Relaxed structures from a DFT study of these cases:
- Mo(CO)6 adsorbed on a full inhibitor layer of butanethiol (bound by BuSH → C4H9S* + ½ H2; 5.6 per nm²) on bare TiN(100)
- the reaction [C4H9S]* + Mo(CO)6 → [C4H9S]Mo(CO)5* + CO at a full inhibitor layer of butanethiol (bound by BuSH → C4H9S* + ½ H2; 5.6 per nm²) on bare TiN(100)
- the reaction Mo(CO)6 → Mo(CO)5* + CO* at a full inhibitor layer of butanethiol (bound by BuSH → C4H9S* + ½ H2; 5.6 per nm²) on bare TiN(100)
- Mo(CO)6 adsorbed on a full inhibitor layer of butanethiol (bound by BuSH → C4H9S* + ½ H2; 5.6 per nm²), less one molecule per cell, on bare TiN(100)
- the reaction Mo(CO)6 → Mo(CO)5* + CO* at a full inhibitor layer of butanethiol (bound by BuSH → C4H9S* + ½ H2; 5.6 per nm²), less one molecule per cell, on bare TiN(100)
- the reaction [C4H9S]* + Mo(CO)6 → [C4H9S]Mo(CO)5* + CO at a full inhibitor layer of butanethiol (bound by BuSH → C4H9S* + ½ H2; 5.6 per nm²), less one molecule per cell, on bare TiN(100)

They can include metastable forms and reference structures, such as a clean host or a free molecule. Learned potentials proposed many of the starting structures, and made any amorphous part.

A slab (C42H81MoN80O6S9Ti80), relaxed in r2SCAN+rVV10 with the first 80 atoms held:
299
Lattice="13.3585 0 0 0 13.3585 0 0 0 32.5" pbc="T T F"
N 0 0 6
N 6.679 0 6
Ti 4.676 0.668 6
Ti 11.355 0.668 6
N 2.672 1.336 6
N 9.351 1.336 6
Ti 0.668 2.004 6
Ti 7.347 2.004 6
N 5.343 2.672 6
N 12.023 2.672 6
Ti 3.34 3.34 6
Ti 10.019 3.34 6
N 1.336 4.008 6
N 8.015 4.008 6
Ti 6.011 4.676 6
Ti 12.691 4.676 6
N 4.008 5.343 6
N 10.687 5.343 6
Ti 2.004 6.011 6
Ti 8.683 6.011 6
N 0 6.679 6
N 6.679 6.679 6
Ti 4.676 7.347 6
Ti 11.355 7.347 6
N 2.672 8.015 6
N 9.351 8.015 6
Ti 0.668 8.683 6
Ti 7.347 8.683 6
N 5.343 9.351 6
N 12.023 9.351 6
Ti 3.34 10.019 6
Ti 10.019 10.019 6
N 1.336 10.687 6
N 8.015 10.687 6
Ti 6.011 11.355 6
Ti 12.691 11.355 6
N 4.008 12.023 6
N 10.687 12.023 6
Ti 2.004 12.691 6
Ti 8.683 12.691 6
Ti 0 0 8.112
Ti 6.679 0 8.112
N 4.676 0.668 8.112
N 11.355 0.668 8.112
Ti 2.672 1.336 8.112
Ti 9.351 1.336 8.112
N 0.668 2.004 8.112
N 7.347 2.004 8.112
Ti 5.343 2.672 8.112
Ti 12.023 2.672 8.112
N 3.34 3.34 8.112
N 10.019 3.34 8.112
Ti 1.336 4.008 8.112
Ti 8.015 4.008 8.112
N 6.011 4.676 8.112
N 12.691 4.676 8.112
Ti 4.008 5.343 8.112
Ti 10.687 5.343 8.112
N 2.004 6.011 8.112
N 8.683 6.011 8.112
Ti 0 6.679 8.112
Ti 6.679 6.679 8.112
N 4.676 7.347 8.112
N 11.355 7.347 8.112
Ti 2.672 8.015 8.112
Ti 9.351 8.015 8.112
N 0.668 8.683 8.112
N 7.347 8.683 8.112
Ti 5.343 9.351 8.112
Ti 12.023 9.351 8.112
N 3.34 10.019 8.112
N 10.019 10.019 8.112
Ti 1.336 10.687 8.112
Ti 8.015 10.687 8.112
N 6.011 11.355 8.112
N 12.691 11.355 8.112
Ti 4.008 12.023 8.112
Ti 10.687 12.023 8.112
N 2.004 12.691 8.112
N 8.683 12.691 8.112
Ti 4.694 0.655 10.211
Ti 11.373 0.672 10.219
N 2.677 1.336 10.233
Ti 0.652 1.997 10.208
Ti 7.363 2.022 10.24
Ti 10.023 3.321 10.246
Ti 5.996 4.662 10.242
Ti 12.7 4.685 10.221
N 10.681 5.347 10.24
Ti 1.981 6.004 10.24
Ti 8.664 6.025 10.21
Ti 4.681 7.335 10.239
Ti 11.338 7.373 10.22
Ti 0.677 8.689 10.222
Ti 7.329 8.678 10.236
Ti 3.332 10 10.231
Ti 10.024 10.034 10.222
Ti 12.676 11.345 10.231
Ti 6.028 11.357 10.222
Ti 2.018 12.666 10.201
Ti 8.676 12.7 10.245
N 6.686 0.012 10.268
N 9.361 1.332 10.279
N 5.342 2.666 10.271
N 12.025 2.68 10.261
Ti 3.338 3.361 10.254
N 1.328 4.001 10.274
N 8.016 4.015 10.276
N 3.993 5.346 10.28
N 6.671 6.669 10.273
N 13.344 6.692 10.265
N 2.673 7.999 10.273
N 9.338 8.031 10.262
N 5.336 9.352 10.269
N 12.024 9.351 10.265
N 1.331 10.686 10.263
N 8.02 10.683 10.27
N 4.019 12.004 10.256
N 10.683 12.036 10.269
N 0.011 13.342 10.26
N 4.621 0.618 12.244
Ti 2.691 1.333 12.212
N 0.712 1.935 12.242
Ti 10.679 5.348 12.222
N 8.726 6.055 12.242
N 2.079 12.698 12.219
N 11.443 0.695 12.252
N 7.42 2.039 12.295
N 5.937 4.64 12.304
N 12.651 4.744 12.283
N 1.907 5.981 12.296
N 11.279 7.341 12.283
N 4.723 7.371 12.277
N 0.718 8.71 12.258
N 7.276 8.652 12.294
N 3.274 9.98 12.292
N 10.076 10.059 12.256
N 12.631 11.33 12.299
N 6.073 11.385 12.256
N 8.622 12.667 12.299
Ti 6.668 0.039 12.367
Ti 9.39 1.334 12.392
Ti 5.344 2.667 12.381
Ti 12.059 2.667 12.373
N 3.323 3.327 12.442
N 10.036 3.347 12.426
Ti 1.275 3.997 12.367
Ti 8.024 4.023 12.39
Ti 3.969 5.336 12.4
Ti 6.691 6.645 12.377
Ti 13.325 6.725 12.366
Ti 2.684 7.982 12.372
Ti 9.33 8.056 12.369
Ti 12.031 9.341 12.378
Ti 5.335 9.367 12.38
Ti 1.331 10.708 12.369
Ti 8.027 10.677 12.374
Ti 4.032 11.978 12.355
Ti 10.684 12.059 12.381
Ti 0.035 13.32 12.364
S 10.273 0.115 14.517
S 6.053 1.471 14.516
S 13.311 3.014 14.531
S 7.651 5.403 14.535
S 3.576 6.698 14.539
S 12.937 8.197 14.547
S 8.929 9.459 14.51
S 4.926 10.783 14.516
S 0.982 12.188 14.486
H 3.92 0.371 14.728
H 12 4.996 14.85
H 8.09 12.594 15.033
H 1.374 5.915 15.142
H 5.481 4.592 15.191
H 6.761 8.615 15.164
H 2.75 9.942 15.153
H 12.156 11.489 15.234
H 10.752 7.456 15.289
C 4.582 0.914 15.417
H 3.443 2.744 15.35
H 10.478 3.107 15.509
C 12.344 4.193 15.515
C 8.982 12.84 15.622
C 6.432 4.737 15.713
C 2.325 6.012 15.677
C 7.71 8.79 15.684
C 3.699 10.105 15.677
C 13.12 11.662 15.723
C 11.713 7.643 15.781
H 6.785 3.751 16.023
H 2.653 5.008 15.961
H 8.086 7.816 16.005
H 4.067 9.124 15.987
H 9.349 11.902 16.046
C 3.826 2.041 16.103
H 0.104 10.704 16.122
H 4.914 0.177 16.152
H 8.293 1.412 16.225
C 11.173 3.541 16.238
H 13.023 4.647 16.242
H 12.075 6.695 16.18
H 2.004 0.93 16.256
H 12.678 0.302 16.373
H 9.987 5.315 16.523
H 11.121 9.571 16.53
H 7.066 10.657 16.519
H 3.023 11.948 16.544
H 5.857 6.619 16.567
H 1.768 7.872 16.58
C 8.633 0.489 16.704
H 4.509 2.608 16.743
H 11.55 2.703 16.836
C 13.001 12.712 16.818
C 2.674 1.479 16.925
C 6.257 5.659 16.909
C 2.174 6.908 16.901
C 11.554 8.643 16.917
C 7.517 9.724 16.869
C 3.505 11.023 16.875
H 1.448 3.26 16.972
H 6.754 12.864 17.009
C 10.447 4.534 17.139
H 0.634 12.89 17.248
H 9.528 0.744 17.283
H 3.168 7.109 17.317
H 12.547 8.897 17.311
H 8.496 9.983 17.288
H 4.486 11.303 17.279
H 8.599 3.43 17.391
H 7.238 5.862 17.354
H 4.345 4.894 17.528
H 5.668 8.86 17.546
H 11.051 12.12 17.511
H 3.073 0.75 17.641
H 0.29 6.118 17.593
H 1.702 10.08 17.573
C 7.537 13.32 17.626
C 1.881 2.539 17.668
H 9.702 7.835 17.663
H 11.181 5.029 17.781
H 6.492 1.832 17.877
C 12.047 12.304 17.931
C 9.383 3.878 18.005
C 5.333 5.068 17.969
C 1.291 6.313 17.994
C 6.652 9.107 17.962
C 2.677 10.373 17.978
C 10.692 8.099 18.052
H 1.055 2.088 18.223
H 7.939 12.511 18.246
H 5.711 4.084 18.271
H 1.692 5.338 18.295
H 7.093 8.154 18.275
H 3.164 9.442 18.293
H 2.512 3.086 18.377
H 11.131 7.165 18.42
H 12.377 11.354 18.365
C 6.924 1.044 18.501
H 11.629 0.963 18.607
H 9.814 3.083 18.62
H 8.911 4.6 18.676
H 4.817 6.947 18.929
H 0.756 8.191 18.942
H 10.131 10.031 18.876
H 6.028 10.965 18.9
H 1.968 12.204 18.901
C 11.962 0.007 19.02
H 6.128 0.647 19.136
H 7.672 1.509 19.148
C 5.2 5.959 19.197
C 1.174 7.219 19.213
C 10.554 9.08 19.209
C 6.486 10.011 19.175
C 2.483 11.283 19.183
H 12.944 0.17 19.475
O 12.563 3.675 19.48
H 7.454 10.232 19.632
H 3.444 11.567 19.619
H 6.169 6.105 19.681
H 2.152 7.394 19.669
H 11.529 9.296 19.655
H 11.27 13.08 19.815
H 4.52 5.527 19.933
H 5.855 9.545 19.936
H 0.525 6.779 19.975
H 9.909 8.682 19.995
H 1.893 10.796 19.963
C 13.147 3.351 20.406
O 2.957 1.089 20.47
C 2.18 1.709 21.031
O 2.656 5.412 21.809
C 2 4.482 21.899
Mo 0.818 2.818 22.102
C 12.991 1.155 22.338
O 12.336 0.234 22.498
C 12.847 3.92 23.212
C 1.831 2.324 23.82
O 12.109 4.528 23.836
O 2.394 2.056 24.775

A slab (C42H81MoN80O6S9Ti80), relaxed in r2SCAN+rVV10 with the first 80 atoms held:
299
Lattice="13.3585 0 0 0 13.3585 0 0 0 32.5" pbc="T T F"
N 0 0 6
N 6.679 0 6
Ti 4.676 0.668 6
Ti 11.355 0.668 6
N 2.672 1.336 6
N 9.351 1.336 6
Ti 0.668 2.004 6
Ti 7.347 2.004 6
N 5.343 2.672 6
N 12.023 2.672 6
Ti 3.34 3.34 6
Ti 10.019 3.34 6
N 1.336 4.008 6
N 8.015 4.008 6
Ti 6.011 4.676 6
Ti 12.691 4.676 6
N 4.008 5.343 6
N 10.687 5.343 6
Ti 2.004 6.011 6
Ti 8.683 6.011 6
N 0 6.679 6
N 6.679 6.679 6
Ti 4.676 7.347 6
Ti 11.355 7.347 6
N 2.672 8.015 6
N 9.351 8.015 6
Ti 0.668 8.683 6
Ti 7.347 8.683 6
N 5.343 9.351 6
N 12.023 9.351 6
Ti 3.34 10.019 6
Ti 10.019 10.019 6
N 1.336 10.687 6
N 8.015 10.687 6
Ti 6.011 11.355 6
Ti 12.691 11.355 6
N 4.008 12.023 6
N 10.687 12.023 6
Ti 2.004 12.691 6
Ti 8.683 12.691 6
Ti 0 0 8.112
Ti 6.679 0 8.112
N 4.676 0.668 8.112
N 11.355 0.668 8.112
Ti 2.672 1.336 8.112
Ti 9.351 1.336 8.112
N 0.668 2.004 8.112
N 7.347 2.004 8.112
Ti 5.343 2.672 8.112
Ti 12.023 2.672 8.112
N 3.34 3.34 8.112
N 10.019 3.34 8.112
Ti 1.336 4.008 8.112
Ti 8.015 4.008 8.112
N 6.011 4.676 8.112
N 12.691 4.676 8.112
Ti 4.008 5.343 8.112
Ti 10.687 5.343 8.112
N 2.004 6.011 8.112
N 8.683 6.011 8.112
Ti 0 6.679 8.112
Ti 6.679 6.679 8.112
N 4.676 7.347 8.112
N 11.355 7.347 8.112
Ti 2.672 8.015 8.112
Ti 9.351 8.015 8.112
N 0.668 8.683 8.112
N 7.347 8.683 8.112
Ti 5.343 9.351 8.112
Ti 12.023 9.351 8.112
N 3.34 10.019 8.112
N 10.019 10.019 8.112
Ti 1.336 10.687 8.112
Ti 8.015 10.687 8.112
N 6.011 11.355 8.112
N 12.691 11.355 8.112
Ti 4.008 12.023 8.112
Ti 10.687 12.023 8.112
N 2.004 12.691 8.112
N 8.683 12.691 8.112
Ti 4.668 0.655 10.235
Ti 11.373 0.676 10.236
N 2.667 1.332 10.244
Ti 7.358 2.012 10.227
N 1.335 4.007 10.244
Ti 5.992 4.658 10.24
Ti 12.699 4.669 10.235
N 10.683 5.341 10.24
Ti 1.986 6.011 10.228
Ti 8.669 6.021 10.208
Ti 4.689 7.347 10.218
Ti 11.349 7.362 10.217
Ti 0.681 8.691 10.221
Ti 7.335 8.677 10.225
Ti 3.317 10.009 10.231
Ti 10.036 10.035 10.221
Ti 6.029 11.353 10.21
Ti 1.997 12.672 10.233
Ti 8.68 12.693 10.247
N 0.004 13.357 10.241
N 6.68 0.008 10.261
N 9.36 1.327 10.28
Ti 0.643 2.011 10.26
N 5.337 2.658 10.279
N 12.018 2.68 10.275
Ti 3.332 3.337 10.255
Ti 10.025 3.316 10.254
N 8.014 4.012 10.273
N 3.996 5.344 10.273
N 6.675 6.665 10.261
N 13.348 6.683 10.262
N 2.676 8.003 10.267
N 9.344 8.028 10.254
N 5.337 9.356 10.262
N 12.032 9.351 10.271
N 1.333 10.685 10.251
N 8.027 10.679 10.27
Ti 12.708 11.35 10.253
N 4.015 12.006 10.261
N 10.696 12.032 10.276
Ti 10.679 5.355 12.227
N 8.727 6.047 12.249
N 4.739 7.376 12.232
N 6.072 11.384 12.212
N 2.059 12.64 12.245
Ti 0.036 0.019 12.332
N 4.627 0.614 12.288
N 11.405 0.698 12.254
Ti 2.663 1.321 12.292
N 7.406 2.036 12.251
N 0.655 2.05 12.315
Ti 1.336 4.004 12.312
N 5.93 4.634 12.285
N 1.93 5.998 12.274
N 11.276 7.331 12.253
N 7.281 8.649 12.281
N 0.715 8.691 12.255
N 3.301 9.976 12.301
N 10.089 10.054 12.254
Ti 4.027 11.979 12.342
N 8.612 12.656 12.292
Ti 6.669 0.025 12.383
Ti 9.375 1.295 12.385
Ti 5.334 2.639 12.38
N 3.35 3.333 12.394
N 10.006 3.348 12.404
Ti 8.005 4.025 12.377
N 12.677 4.71 12.36
Ti 3.993 5.356 12.366
Ti 6.693 6.652 12.371
Ti 13.346 6.687 12.38
Ti 2.686 7.998 12.376
Ti 9.331 8.041 12.361
Ti 12.036 9.307 12.358
Ti 5.354 9.361 12.388
Ti 8.035 10.668 12.371
N 12.682 11.349 12.379
Ti 10.702 12.033 12.406
Ti 12.006 2.703 12.479
Ti 1.323 10.68 12.511
C 1.198 0.457 14.14
O 2.194 0.936 14.531
S 6.36 1.409 14.528
O 1.485 3.883 14.517
S 7.503 5.438 14.506
S 3.649 6.89 14.472
S 12.876 7.851 14.541
S 8.983 9.342 14.496
S 5.209 10.751 14.511
S 10.258 13.294 14.51
H 10.68 6.887 14.88
S 1.343 10.874 14.859
H 5.274 4.678 15.037
H 9.498 2.625 15.132
S 11.889 2.767 15.065
H 12.304 10.635 15.103
H 10.028 4.309 15.216
H 6.794 8.605 15.181
H 8.085 12.438 15.164
H 1.509 6.219 15.337
H 4.346 0.428 15.477
C 11.599 6.948 15.48
H 12.854 12.26 15.521
C 10.216 3.305 15.603
C 1.106 3.577 15.574
C 6.2 4.803 15.609
H 3.371 9.648 15.59
C 13.08 11.196 15.632
H 11.965 5.928 15.653
C 7.775 8.646 15.666
C 9.062 12.546 15.65
C 2.497 6.373 15.772
C 5.343 0.666 15.851
H 6.523 3.811 15.921
H 8.076 7.617 15.856
C 4.348 9.994 15.92
H 9.43 11.543 15.871
H 5.83 13.077 16.09
H 2.861 5.416 16.155
H 4.929 9.11 16.192
H 5.473 6.626 16.487
H 1.954 8.305 16.516
H 11.001 8.684 16.581
H 8.46 0.961 16.703
H 7.274 10.433 16.735
C 5.983 5.714 16.811
C 11.323 7.661 16.798
H 3.65 11.831 16.776
C 8.98 0.021 16.918
H 4.668 2.441 16.873
C 2.408 7.386 16.899
C 7.74 9.467 16.947
C 1.094 0.998 17.045
C 5.299 1.57 17.078
C 10.06 3.288 17.107
H 8.473 4.718 17.127
C 13.11 10.804 17.099
C 4.215 10.951 17.093
O 1.642 0 17.209
H 9.998 0.285 17.222
Mo 0.208 2.802 17.2
H 6.953 6.029 17.205
H 9.314 6.989 17.178
H 13.228 9.72 17.178
H 6.308 1.956 17.258
H 7.934 3.063 17.309
H 3.409 7.642 17.252
H 8.77 9.683 17.254
H 12.26 7.741 17.358
H 10.977 10.755 17.395
H 5.209 11.301 17.394
H 10.254 2.285 17.486
H 10.825 3.932 17.535
C 8.712 3.769 17.612
H 4.223 4.718 17.581
H 0.592 6.565 17.609
H 0.625 11.251 17.58
H 11.704 12.327 17.645
C 10.289 6.965 17.671
H 10.549 5.91 17.767
H 6.007 8.509 17.805
C 11.851 11.257 17.828
H 7.275 12.411 17.804
C 5.211 5.032 17.936
H 2.535 9.948 17.949
C 1.567 6.818 18.031
C 7.024 8.776 18.103
C 8.307 12.657 18.075
H 3.778 0.586 18.247
H 5.733 4.112 18.211
C 12.843 4.428 18.217
H 8.813 11.702 18.242
C 4.829 0.865 18.347
H 7.528 7.831 18.321
C 3.515 10.299 18.28
H 2.01 5.874 18.365
C 12.44 1.753 18.544
C 1.586 3.13 18.547
H 5.379 13.284 18.453
H 4.072 9.405 18.584
H 4.53 6.836 18.947
H 0.909 8.679 18.945
H 9.973 8.66 18.987
C 8.712 3.94 19.125
O 12.546 5.145 19.064
C 10.201 7.593 19.054
H 7.876 1.095 19.193
C 5.057 5.905 19.174
C 1.381 7.736 19.23
H 6.456 10.566 19.197
H 2.738 12.089 19.227
O 11.876 1.128 19.321
C 11.918 10.995 19.325
C 8.331 0.117 19.354
O 2.347 3.403 19.371
H 9.439 4.696 19.43
C 6.975 9.621 19.369
H 7.732 4.247 19.498
H 12.065 9.933 19.533
C 3.34 11.215 19.482
C 5.03 1.702 19.603
H 4.477 2.637 19.555
H 8.983 3.008 19.628
H 6.033 6.174 19.586
H 11.152 7.49 19.582
H 9.357 0.281 19.692
H 9.427 7.125 19.666
H 2.338 7.975 19.699
H 7.981 9.857 19.727
H 6.084 1.946 19.75
H 11.002 11.312 19.831
H 12.751 11.541 19.775
H 4.301 11.574 19.858
H 4.493 5.387 19.952
H 0.75 7.26 19.983
H 6.451 9.096 20.171
H 7.782 12.983 20.161
H 2.839 10.691 20.299
H 4.689 1.163 20.49

A slab (C42H81MoN80O6S9Ti80), relaxed in r2SCAN+rVV10 with the first 80 atoms held:
299
Lattice="13.3585 0 0 0 13.3585 0 0 0 32.5" pbc="T T F"
N 0 0 6
N 6.679 0 6
Ti 4.676 0.668 6
Ti 11.355 0.668 6
N 2.672 1.336 6
N 9.351 1.336 6
Ti 0.668 2.004 6
Ti 7.347 2.004 6
N 5.343 2.672 6
N 12.023 2.672 6
Ti 3.34 3.34 6
Ti 10.019 3.34 6
N 1.336 4.008 6
N 8.015 4.008 6
Ti 6.011 4.676 6
Ti 12.691 4.676 6
N 4.008 5.343 6
N 10.687 5.343 6
Ti 2.004 6.011 6
Ti 8.683 6.011 6
N 0 6.679 6
N 6.679 6.679 6
Ti 4.676 7.347 6
Ti 11.355 7.347 6
N 2.672 8.015 6
N 9.351 8.015 6
Ti 0.668 8.683 6
Ti 7.347 8.683 6
N 5.343 9.351 6
N 12.023 9.351 6
Ti 3.34 10.019 6
Ti 10.019 10.019 6
N 1.336 10.687 6
N 8.015 10.687 6
Ti 6.011 11.355 6
Ti 12.691 11.355 6
N 4.008 12.023 6
N 10.687 12.023 6
Ti 2.004 12.691 6
Ti 8.683 12.691 6
Ti 0 0 8.112
Ti 6.679 0 8.112
N 4.676 0.668 8.112
N 11.355 0.668 8.112
Ti 2.672 1.336 8.112
Ti 9.351 1.336 8.112
N 0.668 2.004 8.112
N 7.347 2.004 8.112
Ti 5.343 2.672 8.112
Ti 12.023 2.672 8.112
N 3.34 3.34 8.112
N 10.019 3.34 8.112
Ti 1.336 4.008 8.112
Ti 8.015 4.008 8.112
N 6.011 4.676 8.112
N 12.691 4.676 8.112
Ti 4.008 5.343 8.112
Ti 10.687 5.343 8.112
N 2.004 6.011 8.112
N 8.683 6.011 8.112
Ti 0 6.679 8.112
Ti 6.679 6.679 8.112
N 4.676 7.347 8.112
N 11.355 7.347 8.112
Ti 2.672 8.015 8.112
Ti 9.351 8.015 8.112
N 0.668 8.683 8.112
N 7.347 8.683 8.112
Ti 5.343 9.351 8.112
Ti 12.023 9.351 8.112
N 3.34 10.019 8.112
N 10.019 10.019 8.112
Ti 1.336 10.687 8.112
Ti 8.015 10.687 8.112
N 6.011 11.355 8.112
N 12.691 11.355 8.112
Ti 4.008 12.023 8.112
Ti 10.687 12.023 8.112
N 2.004 12.691 8.112
N 8.683 12.691 8.112
Ti 4.665 0.654 10.234
Ti 0.646 1.995 10.246
Ti 7.354 2.012 10.229
N 1.334 4.004 10.242
Ti 5.993 4.658 10.241
Ti 12.699 4.668 10.239
N 10.682 5.338 10.239
Ti 1.989 6.014 10.217
Ti 8.669 6.02 10.21
Ti 4.687 7.346 10.215
Ti 11.343 7.357 10.211
Ti 0.675 8.685 10.221
Ti 7.331 8.678 10.224
Ti 3.331 10.009 10.223
Ti 10.034 10.031 10.224
Ti 6.034 11.361 10.21
Ti 12.688 11.367 10.241
Ti 1.986 12.694 10.237
Ti 8.684 12.699 10.244
N 6.681 0.01 10.264
Ti 11.401 0.671 10.259
N 2.669 1.335 10.251
N 9.367 1.327 10.289
N 5.337 2.659 10.28
N 12.019 2.679 10.277
Ti 3.331 3.332 10.257
Ti 10.024 3.313 10.256
N 8.014 4.011 10.274
N 3.996 5.342 10.272
N 6.674 6.665 10.259
N 13.346 6.682 10.252
N 2.674 8.006 10.259
N 9.34 8.028 10.255
N 5.338 9.358 10.259
N 12.029 9.351 10.27
N 1.331 10.686 10.256
N 8.027 10.681 10.265
N 4.011 12.009 10.262
N 10.688 12.034 10.269
N 0.009 13.351 10.276
Ti 10.681 5.352 12.226
N 11.274 7.33 12.246
N 4.734 7.376 12.23
N 6.08 11.385 12.218
N 4.63 0.616 12.28
N 11.435 0.693 12.266
Ti 2.635 1.313 12.345
N 7.409 2.037 12.255
N 0.647 2.069 12.273
Ti 1.336 4.043 12.3
N 5.93 4.635 12.287
N 1.937 6.002 12.27
N 8.724 6.047 12.251
N 0.715 8.699 12.289
N 7.272 8.65 12.274
N 3.289 9.972 12.282
N 10.085 10.049 12.265
N 12.645 11.34 12.303
N 2.084 12.639 12.256
N 8.617 12.662 12.294
Ti 6.682 0.023 12.386
Ti 9.362 1.306 12.382
Ti 5.337 2.64 12.38
N 3.346 3.338 12.387
N 10.01 3.345 12.402
Ti 8.003 4.033 12.38
N 12.676 4.709 12.353
Ti 3.998 5.362 12.361
Ti 6.69 6.655 12.368
Ti 13.345 6.694 12.358
Ti 2.683 7.991 12.369
Ti 9.323 8.044 12.359
Ti 12.025 9.295 12.352
Ti 5.34 9.369 12.365
Ti 1.332 10.664 12.36
Ti 8.039 10.67 12.363
Ti 4.031 11.997 12.363
Ti 10.705 12.034 12.393
Ti 12.016 2.687 12.483
Ti 0.111 13.344 12.663
C 1.224 0.842 14.166
O 2.279 1.277 14.529
S 6.375 1.402 14.533
O 1.428 4.022 14.481
S 7.497 5.452 14.51
S 3.652 6.927 14.484
S 12.863 7.808 14.534
S 8.895 9.366 14.495
S 5.046 10.846 14.472
S 10.311 13.276 14.511
S 1.03 11.682 14.643
H 10.662 6.851 14.825
H 5.265 4.695 15.043
H 9.487 2.648 15.142
S 11.875 2.791 15.092
H 6.641 8.721 15.076
H 12.118 10.981 15.066
H 10.004 4.335 15.232
H 8.144 12.463 15.213
H 1.514 6.3 15.376
H 2.979 10.01 15.359
H 4.364 0.429 15.476
C 11.56 6.928 15.457
C 10.2 3.331 15.616
C 1.047 3.775 15.553
C 6.193 4.814 15.613
C 7.599 8.733 15.607
H 11.918 5.914 15.667
C 13.037 11.011 15.664
C 9.135 12.535 15.678
C 2.507 6.438 15.803
H 7.85 7.698 15.832
C 3.973 10.186 15.776
C 5.359 0.663 15.857
H 6.514 3.82 15.919
H 13.322 9.975 15.864
H 9.475 11.519 15.876
H 4.391 9.214 16.045
H 5.844 13.071 16.095
H 2.857 5.479 16.192
H 5.478 6.638 16.5
H 2.033 8.396 16.52
H 10.941 8.701 16.474
H 7.109 10.559 16.615
H 8.617 0.963 16.743
C 11.235 7.682 16.738
H 3.47 12.066 16.672
C 5.982 5.72 16.82
H 12.419 12.755 16.777
H 4.609 2.387 16.913
C 2.431 7.46 16.92
C 7.524 9.579 16.869
C 9.098 0.002 16.954
H 9.196 7.07 17.032
C 3.909 11.117 16.978
C 12.817 11.751 16.973
C 1.219 1.314 17.072
C 5.307 1.561 17.088
C 10.043 3.309 17.121
H 8.417 4.691 17.135
O 1.882 0.389 17.224
H 6.293 2.017 17.228
Mo 0.2 3.042 17.22
H 6.955 6.029 17.213
H 8.541 9.757 17.236
H 10.128 0.223 17.258
H 7.926 3.025 17.341
H 3.433 7.672 17.303
H 12.147 7.764 17.339
H 4.927 11.332 17.322
H 10.911 10.83 17.39
H 10.266 2.311 17.499
H 10.792 3.973 17.549
H 0.416 11.881 17.483
C 8.685 3.757 17.63
H 4.214 4.742 17.592
H 0.571 6.701 17.559
C 10.142 7.039 17.579
H 5.692 8.735 17.631
H 10.367 5.981 17.726
H 2.094 10.29 17.753
H 7.371 12.398 17.789
C 5.207 5.041 17.943
C 11.882 10.958 17.882
C 1.527 6.945 18.026
C 6.71 8.93 17.983
H 12.29 9.95 18.002
C 3.102 10.513 18.119
C 8.384 12.666 18.103
H 5.718 4.111 18.209
C 12.763 4.661 18.197
H 7.14 7.952 18.212
H 3.936 0.414 18.287
H 8.89 11.722 18.328
C 4.942 0.822 18.372
H 1.936 6.004 18.405
H 3.542 9.549 18.39
C 1.583 3.425 18.541
H 5.609 13.32 18.486
C 12.484 2.045 18.644
H 9.795 8.788 18.817
C 9.996 7.72 18.933
H 0.835 8.828 18.868
O 12.43 5.385 19.025
H 4.554 6.844 18.974
H 7.822 1.116 19.138
C 8.691 3.947 19.141
H 6.216 10.743 19.08
C 5.073 5.907 19.189
C 1.291 7.89 19.194
H 2.479 12.31 19.174
H 11.211 12.561 19.181
O 2.369 3.684 19.348
C 6.66 9.762 19.258
C 11.692 11.586 19.253
C 8.325 0.172 19.351
H 9.388 4.737 19.43
C 3.005 11.376 19.369
O 11.935 1.514 19.497
H 7.703 4.22 19.518
H 9.18 7.289 19.518
H 10.915 7.618 19.516
C 5.036 1.7 19.612
H 4.341 2.536 19.562
H 6.056 6.164 19.593
H 9.327 0.407 19.717
H 6.041 2.111 19.735
H 9.004 3.035 19.653
H 2.225 8.136 19.705
H 7.663 9.923 19.662
H 3.995 11.626 19.758
H 12.653 11.73 19.753
H 0.624 7.431 19.925
H 11.073 10.955 19.895
H 4.512 5.387 19.968
H 6.066 9.264 20.028
H 2.463 10.847 20.158
H 7.778 13.038 20.158
H 4.802 1.129 20.514
